Relaxed structures from a DFT study of CO adsorbed on bare tetragonal W2N(001), of the β-Mo2N type

They can include metastable forms and reference structures, such as a clean host or a free molecule. Learned potentials proposed many of the starting structures, and made any amorphous part.

A slab (CN32OW64), relaxed in r2SCAN+rVV10 with the first 48 atoms held:
98
Lattice="12.1025 0 0 0 12.1025 0 0 0 23" pbc="T T F"
W 3.026 0 5
W 9.077 0 5
W 0 3.026 5
W 6.051 3.026 5
W 3.026 6.051 5
W 9.077 6.051 5
W 0 9.077 5
W 6.051 9.077 5
N 4.538 1.513 5.143
N 10.59 1.513 5.143
N 1.513 4.538 5.143
N 7.564 4.538 5.143
N 4.538 7.564 5.143
N 10.59 7.564 5.143
N 1.513 10.59 5.143
N 7.564 10.59 5.143
W 0 0 5.286
W 6.051 0 5.286
W 3.026 3.026 5.286
W 9.077 3.026 5.286
W 0 6.051 5.286
W 6.051 6.051 5.286
W 3.026 9.077 5.286
W 9.077 9.077 5.286
W 1.513 1.513 6.96
W 7.564 1.513 6.96
W 4.538 4.538 6.96
W 10.59 4.538 6.96
W 1.513 7.564 6.96
W 7.564 7.564 6.96
W 4.538 10.59 6.96
W 10.59 10.59 6.96
N 3.026 0 7.103
N 9.077 0 7.103
N 0 3.026 7.103
N 6.051 3.026 7.103
N 3.026 6.051 7.103
N 9.077 6.051 7.103
N 0 9.077 7.103
N 6.051 9.077 7.103
W 4.538 1.513 7.246
W 10.59 1.513 7.246
W 1.513 4.538 7.246
W 7.564 4.538 7.246
W 4.538 7.564 7.246
W 10.59 7.564 7.246
W 1.513 10.59 7.246
W 7.564 10.59 7.246
W 9.098 9.093 9.045
W 12.074 0.007 9.147
N 1.497 1.518 9.074
N 7.561 1.51 9.083
W 3.017 3.022 9.139
W 9.084 3.022 9.132
N 4.548 4.548 9.083
N 10.598 4.534 9.076
W 0.011 6.046 9.15
N 1.515 7.565 9.064
N 7.589 7.57 9.088
W 3.009 9.077 9.058
N 4.518 10.596 9.077
N 10.585 10.591 9.066
W 6.057 6.073 9.181
W 6.037 12.09 9.174
W 3.021 0.021 9.337
W 9.101 0.026 9.345
W 6.038 3.014 9.348
W 2.959 5.973 9.316
W 9.077 6.052 9.34
W 0.009 9.076 9.334
W 6.076 9.107 9.285
W 12.099 3.027 9.353
W 4.52 1.516 10.993
W 10.559 1.537 10.989
W 1.528 4.535 10.994
W 7.575 4.526 10.981
W 10.591 7.598 10.958
W 4.512 7.659 11.044
W 7.595 10.494 10.977
W 1.534 10.576 10.964
W 1.529 1.485 11.076
W 7.553 1.494 11.086
W 4.518 4.532 11.085
W 10.562 4.571 11.082
W 1.459 7.492 11.077
W 7.4 7.516 11.111
W 4.724 10.551 11.135
W 10.707 10.659 11.078
N 2.944 9.11 11.195
N 9.132 9.06 11.153
N 6.082 0.035 11.398
N 0.023 0.058 11.395
N 3.011 3.018 11.374
N 9.067 3.024 11.359
N 5.997 5.972 11.404
N 12.087 6.011 11.387
C 5.565 8.965 12.263
O 6.869 8.9 12.617

A slab (CN32OW64), relaxed in r2SCAN+rVV10 with the first 48 atoms held:
98
Lattice="12.1025 0 0 0 12.1025 0 0 0 23" pbc="T T F"
W 3.026 0 5
W 9.077 0 5
W 0 3.026 5
W 6.051 3.026 5
W 3.026 6.051 5
W 9.077 6.051 5
W 0 9.077 5
W 6.051 9.077 5
N 4.538 1.513 5.143
N 10.59 1.513 5.143
N 1.513 4.538 5.143
N 7.564 4.538 5.143
N 4.538 7.564 5.143
N 10.59 7.564 5.143
N 1.513 10.59 5.143
N 7.564 10.59 5.143
W 0 0 5.286
W 6.051 0 5.286
W 3.026 3.026 5.286
W 9.077 3.026 5.286
W 0 6.051 5.286
W 6.051 6.051 5.286
W 3.026 9.077 5.286
W 9.077 9.077 5.286
W 1.513 1.513 6.96
W 7.564 1.513 6.96
W 4.538 4.538 6.96
W 10.59 4.538 6.96
W 1.513 7.564 6.96
W 7.564 7.564 6.96
W 4.538 10.59 6.96
W 10.59 10.59 6.96
N 3.026 0 7.103
N 9.077 0 7.103
N 0 3.026 7.103
N 6.051 3.026 7.103
N 3.026 6.051 7.103
N 9.077 6.051 7.103
N 0 9.077 7.103
N 6.051 9.077 7.103
W 4.538 1.513 7.246
W 10.59 1.513 7.246
W 1.513 4.538 7.246
W 7.564 4.538 7.246
W 4.538 7.564 7.246
W 10.59 7.564 7.246
W 1.513 10.59 7.246
W 7.564 10.59 7.246
W 3.04 9.095 9.035
W 12.08 0.03 9.113
N 1.509 1.517 9.071
N 7.549 1.505 9.083
W 3.024 3.03 9.146
W 9.068 3.022 9.137
N 4.532 4.543 9.084
N 10.599 4.547 9.086
W 6.062 6.034 9.143
N 1.542 7.575 9.062
N 7.571 7.57 9.072
W 9.075 9.099 9.127
N 4.526 10.585 9.068
N 10.592 10.602 9.07
W 0.029 6.066 9.166
W 6.035 12.091 9.159
W 9.091 0.012 9.347
W 3.077 0.051 9.334
W 12.083 3.014 9.346
W 9.05 6.026 9.332
W 12.076 9.02 9.305
W 6.064 9.081 9.331
W 6.053 3.029 9.352
W 2.989 6.044 9.369
W 4.564 7.584 10.95
W 4.53 1.519 10.989
W 10.588 1.522 10.989
W 1.518 4.497 10.993
W 7.573 4.531 10.985
W 10.52 7.558 10.954
W 7.588 10.57 10.982
W 1.539 1.521 11.078
W 7.591 1.52 11.085
W 10.562 4.526 11.086
W 4.53 4.573 11.087
W 7.509 7.539 11.077
W 1.307 7.553 11.134
N 3.156 9.047 11.127
W 1.458 10.49 11.089
W 10.657 10.554 11.072
W 4.65 10.68 11.081
N 12.082 0.061 11.295
N 9.063 9.069 11.32
N 6.112 0.058 11.403
N 3.049 3.028 11.378
N 9.067 3.032 11.379
N 6.061 6.019 11.38
N 12.041 5.99 11.378
C 1.096 9.331 12.613
O 1.183 8.271 13.234

A slab (CN32OW64), relaxed in r2SCAN+rVV10 with the first 48 atoms held:
98
Lattice="12.1025 0 0 0 12.1025 0 0 0 23" pbc="T T F"
W 3.026 0 5
W 9.077 0 5
W 0 3.026 5
W 6.051 3.026 5
W 3.026 6.051 5
W 9.077 6.051 5
W 0 9.077 5
W 6.051 9.077 5
N 4.538 1.513 5.143
N 10.59 1.513 5.143
N 1.513 4.538 5.143
N 7.564 4.538 5.143
N 4.538 7.564 5.143
N 10.59 7.564 5.143
N 1.513 10.59 5.143
N 7.564 10.59 5.143
W 0 0 5.286
W 6.051 0 5.286
W 3.026 3.026 5.286
W 9.077 3.026 5.286
W 0 6.051 5.286
W 6.051 6.051 5.286
W 3.026 9.077 5.286
W 9.077 9.077 5.286
W 1.513 1.513 6.96
W 7.564 1.513 6.96
W 4.538 4.538 6.96
W 10.59 4.538 6.96
W 1.513 7.564 6.96
W 7.564 7.564 6.96
W 4.538 10.59 6.96
W 10.59 10.59 6.96
N 3.026 0 7.103
N 9.077 0 7.103
N 0 3.026 7.103
N 6.051 3.026 7.103
N 3.026 6.051 7.103
N 9.077 6.051 7.103
N 0 9.077 7.103
N 6.051 9.077 7.103
W 4.538 1.513 7.246
W 10.59 1.513 7.246
W 1.513 4.538 7.246
W 7.564 4.538 7.246
W 4.538 7.564 7.246
W 10.59 7.564 7.246
W 1.513 10.59 7.246
W 7.564 10.59 7.246
N 1.511 1.5 9.089
N 7.557 1.508 9.063
W 9.081 3.007 9.122
N 4.503 4.539 9.063
N 10.587 4.544 9.06
W 12.073 6.096 9.107
N 1.518 7.564 9.072
N 7.558 7.568 9.081
W 3.024 9.078 9.141
W 9.094 9.093 9.133
N 4.542 10.592 9.06
N 10.594 10.589 9.063
W 0.012 12.093 9.1
W 6.096 12.051 9.091
W 2.961 3.039 9.239
W 6.036 6.06 9.152
W 9.073 0.003 9.331
W 12.074 3.026 9.318
W 6.051 3.052 9.302
W 9.088 6.076 9.32
W 0.017 9.1 9.344
W 6.045 9.06 9.345
W 3.093 6.082 9.373
W 2.972 12.055 9.364
W 7.614 4.543 10.949
W 10.565 1.49 10.952
W 4.603 1.556 10.993
W 1.436 4.459 11.007
W 4.54 7.575 11
W 10.593 7.572 10.976
W 1.5 10.597 10.998
W 7.559 10.585 10.975
W 7.562 1.506 11.061
W 4.759 4.532 11.112
W 10.541 4.607 11.055
W 1.502 7.554 11.074
W 7.599 7.57 11.08
W 4.531 10.577 11.065
W 10.543 10.573 11.074
W 1.382 1.658 11.218
N 9.091 3.017 11.331
N 12.083 6.08 11.347
N 6.075 12.052 11.308
N 12.097 12.068 11.294
N 6.126 6.119 11.397
N 3.016 9.071 11.375
N 9.08 9.074 11.368
N 1.471 3.103 12.36
C 4.47 2.79 12.473
O 4.335 3.849 13.115

A slab (CN32OW64), relaxed in rev-vdW-DF2 with the first 48 atoms held:
98
Lattice="12.1522 0 0 0 12.1522 0 0 0 23.0943" pbc="T T F"
W 3.038 0 5.02
W 9.114 0 5.02
W 0 3.038 5.02
W 6.076 3.038 5.02
W 3.038 6.076 5.02
W 9.114 6.076 5.02
W 0 9.114 5.02
W 6.076 9.114 5.02
N 4.557 1.519 5.164
N 10.633 1.519 5.164
N 1.519 4.557 5.164
N 7.595 4.557 5.164
N 4.557 7.595 5.164
N 10.633 7.595 5.164
N 1.519 10.633 5.164
N 7.595 10.633 5.164
W 0 0 5.308
W 6.076 0 5.308
W 3.038 3.038 5.308
W 9.114 3.038 5.308
W 0 6.076 5.308
W 6.076 6.076 5.308
W 3.038 9.114 5.308
W 9.114 9.114 5.308
W 1.519 1.519 6.989
W 7.595 1.519 6.989
W 4.557 4.557 6.989
W 10.633 4.557 6.989
W 1.519 7.595 6.989
W 7.595 7.595 6.989
W 4.557 10.633 6.989
W 10.633 10.633 6.989
N 3.038 0 7.132
N 9.114 0 7.132
N 0 3.038 7.132
N 6.076 3.038 7.132
N 3.038 6.076 7.132
N 9.114 6.076 7.132
N 0 9.114 7.132
N 6.076 9.114 7.132
W 4.557 1.519 7.276
W 10.633 1.519 7.276
W 1.519 4.557 7.276
W 7.595 4.557 7.276
W 4.557 7.595 7.276
W 10.633 7.595 7.276
W 1.519 10.633 7.276
W 7.595 10.633 7.276
N 1.518 1.518 9.071
N 7.595 1.519 9.119
N 4.547 4.547 9.117
N 10.637 4.554 9.121
N 1.519 7.595 9.119
N 7.595 7.595 9.127
N 4.554 10.637 9.121
N 10.642 10.641 9.117
W 0.018 0.018 9.159
W 6.07 0.006 9.187
W 3.018 3.018 9.162
W 9.121 3.032 9.187
W 0.006 6.07 9.187
W 6.07 6.07 9.188
W 3.033 9.121 9.187
W 9.12 9.12 9.188
W 3.035 0.004 9.401
W 9.115 0.001 9.386
W 0.004 3.035 9.401
W 6.076 3.038 9.386
W 3.038 6.076 9.386
W 9.115 6.075 9.386
W 0.001 9.115 9.386
W 6.075 9.115 9.386
W 4.561 1.531 11.047
W 10.63 1.506 11.047
W 1.531 4.561 11.047
W 7.601 4.557 11.039
W 4.557 7.601 11.039
W 10.634 7.589 11.039
W 1.506 10.63 11.047
W 7.589 10.634 11.039
W 7.597 1.52 11.135
W 4.61 4.61 11.135
W 10.636 4.554 11.135
W 1.52 7.597 11.135
W 7.595 7.596 11.141
W 4.554 10.636 11.135
W 10.579 10.579 11.136
W 1.522 1.521 11.24
N 3.085 3.085 11.309
N 12.107 12.108 11.305
N 6.077 0 11.397
N 9.115 3.039 11.398
N 0 6.077 11.397
N 6.099 6.098 11.422
N 3.039 9.115 11.398
N 9.091 9.091 11.422
C 1.529 1.527 13.264
O 1.536 1.534 14.425

A slab (CN32OW64), relaxed in vdW-DF2 with the first 48 atoms held:
98
Lattice="12.4571 0 0 0 12.4571 0 0 0 23.6739" pbc="T T F"
W 3.115 0 5.146
W 9.343 0 5.146
W 0 3.115 5.146
W 6.228 3.115 5.146
W 3.115 6.228 5.146
W 9.343 6.228 5.146
W 0 9.343 5.146
W 6.228 9.343 5.146
N 4.671 1.557 5.294
N 10.9 1.557 5.294
N 1.557 4.671 5.294
N 7.786 4.671 5.294
N 4.671 7.786 5.294
N 10.9 7.786 5.294
N 1.557 10.9 5.294
N 7.786 10.9 5.294
W 0 0 5.441
W 6.228 0 5.441
W 3.115 3.115 5.441
W 9.343 3.115 5.441
W 0 6.228 5.441
W 6.228 6.228 5.441
W 3.115 9.343 5.441
W 9.343 9.343 5.441
W 1.557 1.557 7.164
W 7.786 1.557 7.164
W 4.671 4.671 7.164
W 10.9 4.671 7.164
W 1.557 7.786 7.164
W 7.786 7.786 7.164
W 4.671 10.9 7.164
W 10.9 10.9 7.164
N 3.115 0 7.311
N 9.343 0 7.311
N 0 3.115 7.311
N 6.228 3.115 7.311
N 3.115 6.228 7.311
N 9.343 6.228 7.311
N 0 9.343 7.311
N 6.228 9.343 7.311
W 4.671 1.557 7.458
W 10.9 1.557 7.458
W 1.557 4.671 7.458
W 7.786 4.671 7.458
W 4.671 7.786 7.458
W 10.9 7.786 7.458
W 1.557 10.9 7.458
W 7.786 10.9 7.458
N 1.543 1.543 9.339
W 12.451 12.451 9.256
W 6.216 0.004 9.362
N 7.774 1.545 9.361
W 3.088 3.088 9.436
W 9.345 3.112 9.42
N 4.66 4.66 9.359
N 10.904 4.661 9.362
W 0.004 6.216 9.362
W 6.234 6.234 9.38
N 1.545 7.774 9.361
N 7.789 7.789 9.366
W 3.113 9.345 9.42
W 9.352 9.352 9.422
N 4.661 10.904 9.362
N 10.916 10.915 9.361
W 3.125 0.03 9.696
W 0.03 3.125 9.696
W 6.248 3.127 9.669
W 3.127 6.248 9.669
W 9.351 6.231 9.676
W 12.455 9.34 9.678
W 6.231 9.351 9.676
W 9.34 12.455 9.678
W 4.741 1.511 11.339
W 10.97 1.479 11.313
W 1.511 4.741 11.339
W 7.738 4.724 11.328
W 4.724 7.738 11.328
W 10.964 7.723 11.331
W 1.479 10.97 11.313
W 7.723 10.964 11.331
W 7.9 1.652 11.438
W 10.839 4.595 11.436
W 4.693 4.693 11.427
W 7.833 7.834 11.441
W 1.652 7.9 11.438
W 4.595 10.839 11.436
W 10.765 10.765 11.444
N 12.442 12.443 11.461
N 6.242 0.015 11.605
W 1.687 1.686 11.563
N 0.015 6.242 11.605
N 9.359 3.137 11.749
N 3.223 3.223 11.678
N 6.259 6.258 11.682
N 3.137 9.359 11.749
N 9.301 9.301 11.757
C 1.618 1.616 13.617
O 1.572 1.57 14.779

A slab (CN32OW64), relaxed in RPBE with the first 48 atoms held:
98
Lattice="12.2417 0 0 0 12.2417 0 0 0 23.2645" pbc="T T F"
W 3.061 0 5.057
W 9.181 0 5.057
W 0 3.061 5.057
W 6.121 3.061 5.057
W 3.061 6.121 5.057
W 9.181 6.121 5.057
W 0 9.181 5.057
W 6.121 9.181 5.057
N 4.59 1.53 5.202
N 10.712 1.53 5.202
N 1.53 4.59 5.202
N 7.651 4.59 5.202
N 4.59 7.651 5.202
N 10.712 7.651 5.202
N 1.53 10.712 5.202
N 7.651 10.712 5.202
W 0 0 5.347
W 6.121 0 5.347
W 3.061 3.061 5.347
W 9.181 3.061 5.347
W 0 6.121 5.347
W 6.121 6.121 5.347
W 3.061 9.181 5.347
W 9.181 9.181 5.347
W 1.53 1.53 7.04
W 7.651 1.53 7.04
W 4.59 4.59 7.04
W 10.712 4.59 7.04
W 1.53 7.651 7.04
W 7.651 7.651 7.04
W 4.59 10.712 7.04
W 10.712 10.712 7.04
N 3.061 0 7.185
N 9.181 0 7.185
N 0 3.061 7.185
N 6.121 3.061 7.185
N 3.061 6.121 7.185
N 9.181 6.121 7.185
N 0 9.181 7.185
N 6.121 9.181 7.185
W 4.59 1.53 7.329
W 10.712 1.53 7.329
W 1.53 4.59 7.329
W 7.651 4.59 7.329
W 4.59 7.651 7.329
W 10.712 7.651 7.329
W 1.53 10.712 7.329
W 7.651 10.712 7.329
N 1.53 1.53 9.143
W 0.021 0.021 9.241
N 7.651 1.53 9.189
W 3.038 3.038 9.245
N 4.581 4.581 9.185
N 10.716 4.586 9.191
N 1.53 7.651 9.189
N 7.651 7.651 9.197
N 4.586 10.716 9.191
N 10.721 10.72 9.185
W 6.114 0.007 9.267
W 9.188 3.053 9.268
W 0.007 6.114 9.267
W 6.116 6.116 9.265
W 3.054 9.188 9.268
W 9.186 9.186 9.265
W 3.058 0.004 9.477
W 9.18 -0.001 9.457
W 0.004 3.058 9.477
W 6.123 3.062 9.457
W 3.062 6.123 9.457
W 9.183 6.119 9.46
W -0.001 9.18 9.457
W 6.119 9.183 9.46
W 4.596 1.543 11.123
W 10.708 1.515 11.123
W 1.543 4.596 11.123
W 7.658 4.589 11.114
W 10.714 7.643 11.114
W 4.589 7.658 11.114
W 1.515 10.708 11.123
W 7.643 10.714 11.114
W 7.653 1.531 11.212
W 4.649 4.649 11.21
W 10.716 4.588 11.211
W 1.531 7.653 11.212
W 7.65 7.651 11.219
W 4.588 10.716 11.211
W 10.651 10.651 11.21
W 1.533 1.532 11.337
N 3.115 3.115 11.412
N 12.188 12.189 11.407
N 6.122 0.001 11.506
N 9.183 3.062 11.507
N 0.001 6.122 11.506
N 6.146 6.145 11.528
N 3.062 9.183 11.507
N 9.155 9.155 11.528
C 1.535 1.533 13.364
O 1.536 1.534 14.533
